DFT results

AlMoO3 [P21/m] / r2SCAN+U+rVV10 / largest site-resolved magnetic moment 1.70 μB / magnetization 0.00 T / energy advantage of parallel spin alignment over the best alternative arrangement -92 meV per magnetic atom
tricalcium aluminate [P21] / r2SCAN meta-GGA / calculated E_gap 4.80 eV